{"formula": "NbV2Mn3Al6", "sg": "Imm2", "xc": "RPA@r2SCAN", "formation energy [eV per atom]": -0.26}
{"formula": "As3SbSe2Te4", "sg": "R3m, No. 160", "xc": "rVV10", "lowest optical phonon at the zone centre (negative if imaginary) [cm⁻¹]": -52.93}
{"formula": "Be2Si2P3Bi", "sg": "C2, No. 5", "xc": "GGA-PBEsol", "elastic Debye temperature [K]": 459.8}
{"formula": "GeMoCSn", "sg": "P-4m2", "xc": "r²SCAN", "remark": "without LO-TO splitting", "highest zone-center phonon frequency [cm⁻¹]": 589}
{"formula": "K2TlInO4", "sg": "P2/m", "xc": "LDA", "calculated smallest direct gap [eV]": 1.405}
{"formula": "Ba2SeS2", "sg": "Cmc21", "xc": "WC", "energy of mixing from Ba2Se3 and Ba2S3 in the Cmc21 structure [meV/atom]": -1.607}
{"formula": "GaB2NAs2", "sg": "P3m1, No. 156", "xc": "GGA-PBEsol", "formation energy [eV per atom]": -0.21}
{"formula": "gold(III) oxide", "sg": "Fdd2, No. 43", "xc": "r²SCAN", "shear modulus (Hill average) [GPa]": 44.68, "Young's modulus (Hill average) [GPa]": 117.1, "Poisson's ratio (Hill average)": 0.311, "longitudinal speed of sound in a polycrystal [km/s]": 3.837, "transverse speed of sound in a polycrystal [km/s]": 2.011, "elastic Debye temperature [K]": 282.8}